Compound  Symmetry  Method  Result
Zr<sub>2</sub>TaFe  P4mm, tetragonal  DFT-r2SCAN  interband ε<sub>2</sub> at 3 eV 17; interband ε<sub>2</sub> at 5 eV 10
La<sub>4</sub>CS<sub>3</sub>  P2/c, monoclinic  DFT-r2SCAN  interband ε<sub>2</sub> at 3 eV 3.1; interband ε<sub>2</sub> at 5 eV 5.4
CaMg2Sn2  P4/nmm  DFT-r2SCAN  interband ε<sub>2</sub> at 3 eV 22; interband ε<sub>2</sub> at 5 eV 4.7
ordered Ta<sub>2.5</sub>Nb<sub>0.5</sub>C<sub>2</sub>  C2/m, monoclinic  DFT-r2SCAN  interband ε<sub>2</sub> at 3 eV 17; interband ε<sub>2</sub> at 5 eV 11
marcasite-type NiSb<sub>2</sub>  -  DFT-r2SCAN  interband ε<sub>2</sub> at 0.5 eV 23; interband ε<sub>2</sub> at 0.75 eV 24; interband ε<sub>2</sub> at 1 eV 22; interband ε<sub>2</sub> at 1.25 eV 24; interband ε<sub>2</sub> at 1.5 eV 28; interband ε<sub>2</sub> at 2 eV 37
FePd<sub>3</sub>  P6<sub>3</sub>/mmc, hexagonal  DFT-r2SCAN  interband ε<sub>2</sub> at 3 eV 14; interband ε<sub>2</sub> at 5 eV 5.6
VNiRhIr  Pmmm, orthorhombic  DFT-r2SCAN  interband ε<sub>2</sub> at 0.5 eV 49; interband ε<sub>2</sub> at 0.75 eV 64; interband ε<sub>2</sub> at 1 eV 68; interband ε<sub>2</sub> at 1.25 eV 65; interband ε<sub>2</sub> at 1.5 eV 65; interband ε<sub>2</sub> at 2 eV 54
Ag<sub>7</sub>Al<sub>3</sub>  Pm, monoclinic  DFT-r2SCAN  interband ε<sub>2</sub> at 0.5 eV 109; interband ε<sub>2</sub> at 0.75 eV 54; interband ε<sub>2</sub> at 1 eV 30; interband ε<sub>2</sub> at 1.25 eV 26; interband ε<sub>2</sub> at 1.5 eV 20; interband ε<sub>2</sub> at 2 eV 13
BaMgAg<sub>2</sub>  R-3m, rhombohedral  DFT-r2SCAN  interband ε<sub>2</sub> at 3 eV 5.5; interband ε<sub>2</sub> at 5 eV 3.1
Y<sub>2</sub>ScCu<sub>4</sub>Si<sub>4</sub>  Immm, orthorhombic  DFT-r2SCAN  interband ε<sub>2</sub> at 0.5 eV 36; interband ε<sub>2</sub> at 0.75 eV 19; interband ε<sub>2</sub> at 1 eV 17; interband ε<sub>2</sub> at 1.25 eV 16; interband ε<sub>2</sub> at 1.5 eV 21; interband ε<sub>2</sub> at 2 eV 19
CaMgPd<sub>5</sub>P<sub>2</sub>  P4/mmm, tetragonal  DFT-r2SCAN  interband ε<sub>2</sub> at 0.5 eV 40; interband ε<sub>2</sub> at 0.75 eV 43; interband ε<sub>2</sub> at 1 eV 44; interband ε<sub>2</sub> at 1.25 eV 39; interband ε<sub>2</sub> at 1.5 eV 33; interband ε<sub>2</sub> at 2 eV 23
Au<sub>3</sub>Sb<sub>2</sub>  P-3m1, trigonal  DFT-r2SCAN  interband ε<sub>2</sub> at 0.5 eV 73; interband ε<sub>2</sub> at 0.75 eV 66; interband ε<sub>2</sub> at 1 eV 55; interband ε<sub>2</sub> at 1.25 eV 32; interband ε<sub>2</sub> at 1.5 eV 36; interband ε<sub>2</sub> at 2 eV 30
Ca2MgAg3Zn4  P-4m2  DFT-r2SCAN  interband ε<sub>2</sub> at 3 eV 3.7; interband ε<sub>2</sub> at 5 eV 3.4
LaMn<sub>2</sub>Si<sub>2</sub>  I4/mmm, tetragonal  DFT-r2SCAN  interband ε<sub>2</sub> at 0.5 eV 14; interband ε<sub>2</sub> at 0.75 eV 23; interband ε<sub>2</sub> at 1 eV 16; interband ε<sub>2</sub> at 1.25 eV 19; interband ε<sub>2</sub> at 1.5 eV 18; interband ε<sub>2</sub> at 2 eV 22
YSc5As6  C2/m  DFT-r2SCAN  interband ε<sub>2</sub> at 0.5 eV 3.0; interband ε<sub>2</sub> at 0.75 eV 0.51; interband ε<sub>2</sub> at 1 eV 3.1; interband ε<sub>2</sub> at 1.25 eV 16; interband ε<sub>2</sub> at 1.5 eV 16; interband ε<sub>2</sub> at 2 eV 14
Hf2RuGa3  P63/mmc  DFT-r2SCAN  interband ε<sub>2</sub> at 3 eV 16; interband ε<sub>2</sub> at 5 eV 12
Mg4ZrTa3N8  R-3m  DFT-r2SCAN  interband ε<sub>2</sub> at 0.5 eV 16; interband ε<sub>2</sub> at 0.75 eV 3.3; interband ε<sub>2</sub> at 1 eV 1.1; interband ε<sub>2</sub> at 1.25 eV 0.51; interband ε<sub>2</sub> at 1.5 eV 0.24; interband ε<sub>2</sub> at 2 eV 0.17
Sc<sub>2</sub>IrCu  P4/mmm, tetragonal  DFT-r2SCAN  interband ε<sub>2</sub> at 3 eV 10; interband ε<sub>2</sub> at 5 eV 13
LaIrSb  I4<sub>1</sub>md, tetragonal  r²SCAN+rVV10  interband ε<sub>2</sub> at 3 eV 10; interband ε<sub>2</sub> at 5 eV 8.2
L21 LaAg<sub>2</sub>In  -  DFT-r2SCAN  interband ε<sub>2</sub> at 0.5 eV 37; interband ε<sub>2</sub> at 0.75 eV 31; interband ε<sub>2</sub> at 1 eV 32; interband ε<sub>2</sub> at 1.25 eV 37; interband ε<sub>2</sub> at 1.5 eV 32; interband ε<sub>2</sub> at 2 eV 12
AcRu<sub>2</sub>B<sub>2</sub>  Fddd, orthorhombic  DFT-r2SCAN  interband ε<sub>2</sub> at 0.5 eV 40; interband ε<sub>2</sub> at 0.75 eV 33; interband ε<sub>2</sub> at 1 eV 27; interband ε<sub>2</sub> at 1.25 eV 21; interband ε<sub>2</sub> at 1.5 eV 17; interband ε<sub>2</sub> at 2 eV 18
Li<sub>4</sub>CuZnGa<sub>2</sub>  P-4m2, tetragonal  DFT-r2SCAN  interband ε<sub>2</sub> at 0.5 eV 60; interband ε<sub>2</sub> at 0.75 eV 27; interband ε<sub>2</sub> at 1 eV 11; interband ε<sub>2</sub> at 1.25 eV 6.3; interband ε<sub>2</sub> at 1.5 eV 3.5; interband ε<sub>2</sub> at 2 eV 1.5
La3HfSb5  P63/mcm  r²SCAN+rVV10  interband ε<sub>2</sub> at 0.5 eV 27; interband ε<sub>2</sub> at 0.75 eV 18; interband ε<sub>2</sub> at 1 eV 12; interband ε<sub>2</sub> at 1.25 eV 15; interband ε<sub>2</sub> at 1.5 eV 17; interband ε<sub>2</sub> at 2 eV 19
Zr5Si2As  I4/mcm  DFT-r2SCAN  interband ε<sub>2</sub> at 0.5 eV 85; interband ε<sub>2</sub> at 0.75 eV 39; interband ε<sub>2</sub> at 1 eV 26; interband ε<sub>2</sub> at 1.25 eV 23; interband ε<sub>2</sub> at 1.5 eV 20; interband ε<sub>2</sub> at 2 eV 15